Simulation summary

When the reaction Si-CH3 + HBr → Si-Br + CH4 of one molecule with one Si-CH3 bond in a-SiCN:H with 39 at.% H (modeled as Si36N22C28H54) (at one 1.87 Å bond picked for a low product, with the attacked Si bonded to 2 N and 2 C, and the leaving C to 3 H and 1 Si at angles of 110°, 111° and 113° to the bond, at the transition state) is calculated with r2SCAN+rVV10 (remark: the glass is a bond-switching model), the net charge on the attacked Si by Bader partitioning is 2.91 e, the AIM charge on the departing carbon atom is -0.70 e, the Bader charge q of the Br from the incoming molecule is -0.59 e and the transferred-H Bader charge is 0.28 e.